Computed values

According to r²SCAN, Hg₃K₆O (No. 12) has a calculated electronic band gap of 0.00 eV.
According to vdW-DF3-opt2, GaAl3Sb4 (Cm) has a calculated electronic band gap of 0.39 eV.
At the HSEsol+SOC level, GaCdZr₄ (No. 97) (+1% [110] uniaxial strain) shows a calculated electronic band gap of 0.00 eV.
According to DD-RSH-CAM, AlGa₂P₂As (No. 119) ((001) in-plane biaxial strain of -2.25%, no out-of-plane cell relaxation) has a calculated electronic band gap of 1.93 eV.
According to DD-r2SCANH, La₂O₃ (lanthana) (No. 60) has a calculated electronic band gap of 6.32 eV. Experimentally, La2O3 (P-3m1) has a band gap of 6.0 eV (approximate).
According to HSE06, Al₃Sc₃PNO₆ (No. 8) has a calculated electronic band gap of 2.95 eV.
According to r2SCAN+SOC, Ti3Pt4 (I4/mmm) (+0.8% uniaxial strain along [100]) has a calculated electronic band gap of 0.00 eV.
At the HSE06 level, ZnCsP (No. 187) shows a calculated electronic band gap of 1.46 eV.
At the HSE06 level, AlSbF₆ (No. 12) shows a calculated electronic band gap of 5.96 eV.
At the DD-PBE0 level, AlNbO4 (Cmmm) (+3% uniaxial strain along [100], other dimensions held) shows a calculated electronic band gap of 3.18 eV.
At the HSE06 level, AlMoTaTi (No. 47) shows a calculated electronic band gap of 0.00 eV.
According to HSE06, ordered CuInS₁.₅Te₀.₅ (No. 5) has a calculated electronic band gap of 1.06 eV.